Computed values

formula & system & functional & remark & infrared intensity (per cell, field normal to the surface) [km/mol] \\
\hline
OH-terminated α-cristobalite SiO$_{2}$(101) with 4.9 single Si-OH groups per nm² & band of the bend of OH bonded to Si (mixed with the bend of OH bonded to Ga; the lower in wavenumber of 2 such; 2 modes per cell) at the reacting site before the step Ga-O-H* + HfCl4 → Ga-O-HfCl3* + HCl (earlier: GaMe3 binds at O-H and loses Me as CH4, then H2O replaces the grafted group's Me with OH, releasing CH4 (twice)), 1.6 nm² supercell & rev-vdW-DF2 & not checked against measurements & 41 \\